Task: estimate the r2SCAN+rVV10 result for the reaction O-InMe2* + H2Se → O-InMe(SeH)* + CH4 (co-reactant's ligand exchange; following O-H* + InMe3 → O-InMe2* + CH4; the grafted In is bonded to one O and one OH of the surface) on hydroxylated α-cristobalite SiO2(101) (single silanols, 4.9 OH/nm²) (1.63 nm² supercell).
Answer: highest occupied level of the slab (after the step, with any gaseous product gone, relative to vacuum) -6.48 eV, lowest unoccupied level of the slab (after the step, with any gaseous product gone, relative to vacuum) -1.70 eV and change in the cell's outward dipole (after the step, with any gaseous product gone, from the surface before the step) -0.03 e Å

Task: estimate the PBEsol on HSE06 geometries result for As on Ge's site next to As on Ge's site in rutile GeO2 [P42/mnm] (charge +1, spin 1/2, about C2v symmetry, nucleus: As with 6 O at 1.81 to 1.87 Å, part of the defect, 2.95 Å from the atom with the most spin) (remark: this charge is never the stable one).
Answer: quadrupole coupling eQVzz/h of ⁷⁵As 34.4 MHz and net spin on the atom (in its Voronoi cell) 0.023 electrons

Q: What does r²SCAN give for an O atom (bonded to 2 Ga and 1 Zn; 3.69 Å from the defect) at interstitial H (charge -1; as H on metal; nearest metals Zn at 1.8 Å, Zn at 1.8 Å, Zn at 2.6 Å, Zn at 2.8 Å and Zn at 2.8 Å) in gallium zinc oxide (amorphous, 1 Ga per 5 Zn) (remark: such values missed their lab check; a learned potential made the glass; usually not the lowest form at this charge; the sign means little, as η is near 1)?
A: The quadrupole coupling C_Q of ¹⁷O is 5.19 MHz and the field-gradient asymmetry η is 0.91.

Task: estimate the PBEsol on HSE06 geometries result for an Al-on-Y substitution in cubic yttrium oxide (charge +2, spin 1, on the Y site with 6 O at a mean 2.28 Å, about C2 symmetry, nucleus: Al with 4 O at 1.82 to 1.86 Å, part of the defect, 2.89 Å from the atom with the most spin).
Answer: quadrupole coupling eQVzz/h of ²⁷Al -2.00 MHz and net spin on the atom (in its Voronoi cell) -0.007 electrons

Q: What does r²SCAN give for interstitial oxygen in amorphous indium gallium oxide (In:Ga = 1:5) (site whose q = 0 relaxed structure is a peroxide, cation distances 1.97 Å (Ga) and 2.01 Å (Ga) for one O, 1.95 Å (Ga) and 2.23 Å (In) for the other) (remark: a learned potential made the glass; not checked against measurements, and a related check on crystals missed; a single hole may be bound too weakly; one site in one model)?
A: The transition level below conduction band (-1/-2) is 1.45 eV and the transition level above valence band (-1/-2) is 0.64 eV.

Task: estimate the rev-vdW-DF2 result for the reaction Mo((CH3)3CN)2Cl2* → Mo((CH3)3CN)2Cl* + Cl* on Mo(110) precovered with 9.1 NH per nm² (1.75 nm² cell) (remark: this method missed its lab check on clean surfaces' barriers; the layer has a lower arrangement that the search missed; the barrier may be far too high, as the path may not begin at the reactant's lowest pose; no saddle was found on the path; the clean surface's value is doubtful).
Answer: energy of the proposed path's top less that on the clean surface, both relative to the gas 2.35 eV

Q: What does HSE06 give for a vanadium-on-Si substitution in beta-silicon nitride [P6_3/m, #176] (charge -1, spin 1, about Cs symmetry, nucleus: Si with 4 N at 1.68 to 1.74 Å, 3.07 Å from the atom with the most spin)?
A: The net spin on the atom (in its Voronoi cell) is 0.006 electrons, the net s spin on the atom (in its PAW sphere) is 0.002 electrons, the net p spin on the atom (in its PAW sphere) is 0.003 electrons and the net d spin on the atom (in its PAW sphere) is 0.001 electrons.

Q: What does r2SCAN+rVV10 give for the band of the Hf-O stretch of O bonded to Hf and Mo (mixed with the skeletal bend at Mo bonded to four F and three O; symmetric Mo-F stretch of F bonded to Hf and Mo; one mode per cell) at the reacting site after the step O-MoF5* + H2O → O-MoF4(OH)* + HF (earlier: MoF6 binds at O-H and loses F as HF) on hydroxylated m-HfO2(-111) with 2.3 terminal and 2.3 bridging OH groups per nm² (cell area 1.3 nm²) (remark: other bonds also changed, which the equation doesn't show; the product may have lower forms)?
A: The mean length of the stretching bonds is 2.286 Å and the Cartesian force constant between the bond's two atoms (along the bond) is 1.1 eV/Å².

Task: estimate the LDA on r2SCAN+rVV10 geometries result for an unsupported 8-cation-layer ZrO2 (112) slab cleaved from the tetragonal P42/nmc phase (orientation given for a 3.6 × 3.6 × 5.2 Å bulk cell, each surface carrying 3 adsorbed H2O per 37 Å²) (remark: the same calculation in r2SCAN+rVV10 missed its lab check; the bare film is only metastable; it may have no barrier to the lower form; only metastable).
Answer: energy change from the bare film (per H2O taken up, negative if favorable) -1.774 eV

Task: estimate the r²SCAN result for the Cu interstitial in Al3GaP4 [P-43m, #215] (ordered alloy).
Answer: Bader charge of the Cu atom (defect charge +1) 0.24 e

Task: estimate the r²SCAN result for a N-on-O substitution next to a Ga-on-Al substitution in sapphire (alumina) (charge +3, C1 symmetry, local vibrational mode: the only one) (remark: its lab check passed, but had no case like this; may lie within the host's longitudinal optical band).
Answer: harmonic wavenumber 890 cm-1

Q: What does r2SCAN+rVV10 give for an O vacancy near the interface of SiO2 on the polar faces of 4H-SiC (3.5 Å into the amorphous SiO2 from interface 1, the Si face, (0001), of 4H-SiC against SiO2, total charge 0, reaction: Si-Si + NH3 → Si-NH2 + H-Si) (remark: one path at one site in one model; the bonds that change differ from those named; more than one step, with one saddle converged; not checked against measurements)?
A: The energy of the transition state relative to the neutral site alone and NH3 in the gas is 2.86 eV.

Q: What does r²SCAN give for an O atom (bonded to 3 In and 1 Ga; 3.80 Å from the defect) at an O vacancy (charge 0; the missing O was bonded to 3 In; nearest metals In at 1.9 Å, In at 1.9 Å, In at 2.5 Å, In at 3.0 Å and Ga at 3.4 Å) in In-Ga-Zn oxide (amorphous, 3:2:1 metal atomic ratio) (remark: not checked against measurements; a learned potential made the glass; with the core hole its sign may differ)?
A: The initial-state O 1s binding-energy shift (relative to its element's mean in the defect-free film) is -0.04 eV and the initial-state O 1s binding-energy shift (relative to the same atom without the defect) is -0.05 eV.

Q: What does PW6B95-D3(BJ)//ωB97X-D3(BJ) give for an intermediate of the gas-phase ligand exchange Nb(N(CH3)2)5 + AlH(CH3)2 → NbH(N(CH3)2)4 + Al(N(CH3)2)(CH3)2 (in the singlet state, with the new bonds and those yet to be cleaved) (remark: not checked against measurements)?
A: The enthalpy at 298 K relative to the separated reactants is -149.3 kJ/mol.

Q: What does r2SCAN on HSE06 geometries give for a Hf-on-Ga substitution next to a Fe-on-Ga substitution in β-gallium oxide (charge +1, spin 5/2, on the Ga site with 6 O at a mean 2.00 Å and the Ga site with 6 O at a mean 2.00 Å, about C1 symmetry, nucleus: O with 2 Ga at 1.84 to 1.95 Å and 1 Fe at 1.92 Å, 1.92 Å from the atom with the most spin) (remark: in a test radical the isotropic part was over 25% off the all-electron value)?
A: The isotropic ¹⁷O hyperfine coupling a is -16.4 MHz and the axial ¹⁷O hyperfine coupling b (A∥ = a + 2b) is -2.61 MHz.

Q: What does r2SCAN on r2SCAN+rVV10 geometries give for a surface Ta atom (bonded to 10 Ta, and to 2 C and 2 O of the adsorbate; level with the adsorbate-free surface's top heavy atom) beside reacted W(CO)6 (split into C5O5W (on Ta) and CO (on Ta)) on bare Ta(110) slab (adsorbed at a surface density of 0.81 × 10¹⁴ per cm²) (remark: other products may be lower)?
A: The Bader charge of Ta (ground state) is 0.70 e and the Bader charge of Ta (with the core hole, counting its charge) is 0.00 e.

Q: What does GGA-PBEsol give for the band of the in-plane vibration of H bonded to three Ru (mixed with the bend of CH bonded to two C and Ru; the lower in wavenumber of 2 such; 2 modes per cell) at the reacting site before the step C5H5* + H* → CpH (earlier: CpH dissociates at a bond to H) on bare Ru(0001) (1.0 nm² cell) (remark: such values missed their lab check in r2SCAN+rVV10)?
A: The harmonic wavenumber (intensity-weighted mean) is 872 cm-1.

Q: What does r2SCAN+rVV10 give for one He atom in Y2Si2O7 in the amorphous state (at one cell's bottleneck, in a ring of 3 Y, 3 Si and 6 O atoms, centred 1.92 Å from the nearest atom of the undisturbed glass, closest contact He to O 2.19 Å, at the transition state) (remark: a learned potential made the glass)?
A: The Bader charge of He is -0.04 e, the largest displacement of an atom of the glass is 0.31 Å and the strain energy of the glass is 0.18 eV.

Q: What does binary-encounter-Bethe (BEB) theory on G0W0 levels//ωB97X-D3(BJ) give for gaseous SiMe(OH) (name: hydroxo(methyl)silicon) (remark: not checked against measurements)?
A: The electron energy at the peak of the ionization cross section is 70 eV.

Q: What does r2SCAN-D4//ωB97X-D3(BJ) give for the gas-phase abstraction Cu(P(CH3)3)(acac) + Cl → Cu(P(CH2)(CH3)2)(acac) + HCl (acac: acetylacetonate) (remark: the same calculation in ωB97M-V missed its lab check on activation energies; the saddle lies below the separated products)?
A: The activation enthalpy at 298 K (from separated reactants, doublet path) is -99.3 kJ/mol.

Q: What does r2SCAN+rVV10 give for PH3 adsorbed on hydroxylated tetragonal SrTiO3(001), SrO-ended, with 3.3 OH that bridge two Sr and 3.3 lattice OH per nm² (coverage 0.83 per nm², intact) (remark: the real surface's reconstruction is left out; the surface is metastable, as it has a lower form)?
A: The deformation energy of the surface is 0.03 eV, the deformation energy of the adsorbate is 0.01 eV, the interaction energy of the deformed adsorbate and surface is -0.46 eV, the nonlocal dispersion term of the adsorption energy is -0.17 eV, the zero-point energy change on adsorption is 0.05 eV and the highest harmonic wavenumber of the adsorbate is 2387 cm-1.

Task: estimate the harmonic transition-state theory on optB88-vdW//rev-vdW-DF2 result for Rh(CH2CHCH2)3* dissociation to Rh(CH2CHCH2)2* + CH2CHCH2* on CH2CHCH2-precovered Rh(211) (2.2 CH2CHCH2 nm⁻²) (surface cell area 1.78 nm²) (remark: the same calculation in rev-vdW-DF2 missed its lab check on clean surfaces' barriers; no saddle, as the path falls straight to the products; may be too fast, as any rise to the separated fragments isn't counted).
Answer: log10 of the forward rate constant in s⁻¹ (200 °C) 12.3, log10 of the forward rate constant in s⁻¹ (300 °C) 12.4, log10 of the forward rate constant in s⁻¹ (400 °C) 12.4 and log10 of the reaction probability per collision from the gas (300 °C, if the layer doesn't block it) 0.0

Q: What does B3LYP-D4/C-PCM give for the oxidation of the Ge–Si linkage in the SiGe model compound Ge(OH)2F–SiH3 with AcOOH in H2O (extra explicit H2O: 3, etchant: 1 mol/L, reaction type: multistep oxidation) (remark: this method missed its lab check; ωB97M-V's barriers for Ge and SiGe are far above those from measured etch rates)?
A: The Gibbs energy rise at 25 °C (between the two points that set ωB97M-V's barrier) is 52.9 kJ/mol.

Task: estimate the r2SCAN+rVV10 result for a (111) superlattice of perovskite BaTiO3 and CaTiO3 (3 and 1 cation planes in turn, stress-free, space group P1) (remark: not checked against measurements).
Answer: largest displacement of O from its ideal site 0.12 Å

Q: What does transition-state theory on PBEsol with r2SCAN+rVV10's prefactor give for a single Cu adatom on Al(111) with Ag in a quarter of its top layer (remark: not checked against measurements; the added element's arrangement is assumed; the prefactor is assumed, and may be tenfold off)?
A: The rate per path of exchange with a surface atom (25 °C) is 5700 s⁻¹, the rate per path of exchange with a surface atom (100 °C) is 310000 s⁻¹, the rate per path of exchange with a surface atom (250 °C) is 3.1e+07 s⁻¹ and the rate per path of exchange with a surface atom (400 °C) is 3.9e+08 s⁻¹.

Task: estimate the DD-r2SCAN result for a C-on-La substitution in hexagonal lanthanum oxide (total magnetic moment 3 μB for q = +4 and 2 μB for q = +3, metastable configuration at q = +3) (remark: it has rearranged away from the named sites; the same atoms are lower as another defect; the spin is unsure; such values missed their lab check).
Answer: vertical emission energy if radiative (electron capture at charge +4) 3.96 eV

Task: estimate the rev-vdW-DF2//r2SCAN+rVV10 result for the reaction Si(SiH3)4(g) → Si(SiH3)3* + SiH3* (dissociative adsorption) at two bonded surface atoms (bare Si and bare Si) on otherwise H-passivated Si(110) surface (1.25 nm² supercell) (remark: not checked against measurements).
Answer: adsorption energy before reaction (negative if bound) -0.74 eV and reaction energy (from the separated reactants to the product) -2.22 eV

Task: estimate the harmonic transition-state theory on rev-vdW-DF2 result for the reaction AlH3(N(CH3)3)* → AlH3* + N(CH3)3* on Al-terminated Al3Ti(110) precovered with 7.1 CH3 per nm² (surface cell area 1.4 nm²) (remark: this method missed its lab check on clean surfaces' barriers; an adsorbed state may be short-lived; the layer has a lower arrangement that the search missed; the search may have missed a lower arrangement of the layer; the layer is metastable; may be too fast, as any rise to the separated fragments isn't counted).
Answer: log10 of the forward rate constant in s⁻¹ (200 °C) 11.4, log10 of the forward rate constant in s⁻¹ (300 °C) 11.8 and log10 of the forward rate constant in s⁻¹ (400 °C) 12.1

Task: estimate the rev-vdW-DF2 result for the reaction TiCpCl3* → TiCl3* + (Cp)* on Si-terminated C54-TiSi2(111) precovered with 3.7 N(CH3)2 per nm² (1.36 nm² cell) (remark: this method missed its lab check on clean surfaces' barriers; the surface itself rearranges; the layer rearranges into a higher form than its reference, and a lower one may exist; a lower path may have been missed; only an estimate, as no saddle converged).
Answer: activation barrier from the adsorbed reactant 3.33 eV and energy of the transition state relative to the gas-phase reactant 2.70 eV

Q: What does rev-vdW-DF2//r2SCAN+rVV10 give for the etch step (*O)SiF3 + HF(g) → *OH + SiF4(g) (HF breaking the last Si-O back bond, with a neighbouring group of the surface as the proton's relay; once the site has reacted with 2 HF; the site also has a dative bond to *NH2) on Si2N2O (amorphous, surface groups per nm²: 1.7 NH2, 3.4 OH, 3.4 NH) (Si site (starting bonds F 1.64, F 1.64, F 1.67, N 1.74, O 1.77 Å) whose 1.77 Å bond is broken, cell area 1.18 nm²) (remark: not checked against measurements; a better way to the gas may need less; its edge-sharing tetrahedra may be unusually reactive; one patch of a glass that a learned potential made; one site of one small amorphous model; other bonds change too; the reference surface relaxed to a lower form; the surface is metastable, as it has a lower form)?
A: The desorption energy of the gaseous product is 0.21 eV.

Task: estimate the ωB97M-V//ωB97X-D3(BJ) result for the gas-phase addition Mo((CH3)3CN)2Cl2 + Si2H6 → Mo(SiH3NC(CH3)3)((CH3)3CN)(SiH3)Cl2 (remark: not checked against measurements).
Answer: reaction enthalpy at 298 K -68.2 kJ/mol, Gibbs energy of reaction at 100 °C and 1 bar 1.1 kJ/mol, Gibbs energy of reaction at 200 °C and 1 bar 19.7 kJ/mol, Gibbs energy of reaction at 300 °C and 1 bar 38.1 kJ/mol and Gibbs energy of reaction at 400 °C and 1 bar 56.3 kJ/mol

Task: estimate the rev-vdW-DF2 result for an ordered monolayer of the phosphonic acid C12H27O3P (R-PO(OH)2 → RPO3H* + ½ H2, R = dodecyl) on adsorbate-free Nb(110) surface (surface density 3.72 molecules per nm², 2 in each cell) (remark: this kind of calculation missed its lab check; such changes were mostly too negative).
Answer: change in work function on coating -2.00 eV